We ran optB88-vdW//r2SCAN+rVV10 on the reaction Ta(NtBu)(NMe2)3 → Ta(NtBu)(NMe2)2* + NMe2* (Ta(NtBu)(NMe2)3 = (tert-butylimido)tris(dimethylamido)tantalum) at a full inhibitor layer of butanethiol (bound by BuSH → C4H9S* + ½ H2; 6.1 per nm²) on bare Cu(111) (1.48 nm² cell) (remark: not checked against measurements; a higher saddle may lie on the way; a surface atom is drawn up, over an unknown barrier; from a constrained structure, not a true saddle; includes a rearrangement of the surface) and found that its saddle-point energy relative to the isolated reactants is 1.06 eV, its energy barrier with respect to the adsorbed state is 1.88 eV and its shift of the transition-state energy by the inhibitor, inhibited less uninhibited surface, each at its best site is 2.03 eV.